## Mn-doped ZnO (P63mc, 6.25% of Zn sites substituted, 2.6×10²¹ cm⁻³), periodic array of neutral dopants, at the undoped r2SCAN lattice, no spin-orbit coupling
HSE06 on r²SCAN geometries results
remark: not checked against measurements; the valence band edge is ill-defined
⟨E⟩ of the spin-majority Mn d level in the valence band w.r.t. the valence band top: -0.27 eV
bottom of the majority-spin Mn d level in the valence band (above the valence band edge): -0.35 eV
maximum energy of the majority-spin Mn d level in the valence band, relative to the valence band maximum: -0.17 eV
occupancy of the spin-majority Mn-derived d level in the VB: 100 %
share on Mn of the majority-spin Mn d level in the valence band: 47 %